Compound & Space group & Case & Theory & Remark & Result \\
\hline
SnMn4Y2Si3 & Amm2, orthorhombic & - & SevenNet-l3i5 (machine-learned potential) & - & formation energy -0.53 eV/atom \\
AgCa2LiBr6 & R3, rhombohedral & +4.5% strain applied along the [1-100] axis & HSE06 & - & calculated band gap 4.50 eV \\
Mg4Te3Se & P63mc & - & WC & doubtful: it includes the strain energy of another functional's geometry & energy of mixing from MgTe and MgSe in the P63mc structure 7.005 meV/atom \\
Au3Al & R-3m & - & r2SCAN & - & density of states within about 0.2 eV of the Fermi level 0.252 states/eV per atom; Drude plasma energy (mean over directions) 5.788 eV; Drude plasma energy (in the basal plane) 5.977 eV; Drude plasma energy (along c) 5.391 eV; resistivity times mean free path, ρλ (mean over directions) 14.96 10⁻¹⁶ Ω m²; resistivity times mean free path, ρλ (in the basal plane) 13.36 10⁻¹⁶ Ω m² \\
Y2In2AlN5 & R-3m & - & PBEsol & without LO-TO splitting & highest zone-center phonon 622 cm-1 \\
GaPtNb & F-43m, cubic & +2% strain along [001], no Poisson relaxation & PBEsol & - & energy relative to the unstrained cell 4.897 meV/atom; uniaxial stress, positive in tension 4.737 GPa \\
GaCuC4N4 & P-43m, cubic & +1.5% strain applied along the [111] axis & r2SCAN & - & energy relative to the unstrained cell 0.226 meV/atom; uniaxial stress, positive in tension 0.250 GPa \\
VP2 & P6/mmm, hexagonal & - & SG4 & - & density of states within about 0.2 eV of the Fermi level 0.829 states/eV per atom; mean Fermi velocity 4.762 10⁵ m/s \\
SrCO3 & Imm2 & - & PBEsol & - & elastic Debye temperature 302.4 K \\
LaAgO3 & Ama2 & - & HSE06 & - & formation energy -1.77 eV/atom \\
dehydroxylated pyrophyllite (Al2Si4O11) & P-1, triclinic & -0.75% strain applied along the [010] axis & DD-r2SCANH & - & calculated smallest direct gap 8.810 eV \\
Pb3Rh5 & Cmmm, orthorhombic & - & PET-OMat-S (machine-learned potential) & - & volume 17.7 Å³/atom \\
Al3BAs4 & Amm2 & - & r2SCAN & - & volume 20.6 Å³/atom \\
TiBC & P63/mmc, hexagonal & - & r2SCAN+D3(BJ)-ATM & - & density of states within about 0.2 eV of the Fermi level 0.477 states/eV per atom; Drude plasma energy (mean over directions) 6.682 eV; Drude plasma energy (in the basal plane) 6.592 eV; Drude plasma energy (along c) 6.857 eV; resistivity times mean free path, ρλ (mean over directions) 6.381 10⁻¹⁶ Ω m²; resistivity times mean free path, ρλ (in the basal plane) 6.710 10⁻¹⁶ Ω m² \\
W3V & P4/mmm, tetragonal & - & PBEsol & - & density of states within about 0.2 eV of the Fermi level 0.394 states/eV per atom; mean Fermi velocity 7.164 10⁵ m/s; shear modulus (Hill average) 135.6 GPa; Young's modulus (Hill average) 352.9 GPa; elastic constant C11 464.3 GPa; elastic constant C12 222.2 GPa \\
Al4Rh2MoNb & P-4m2, tetragonal & - & HSE06 & - & calculated band gap 0.00 eV \\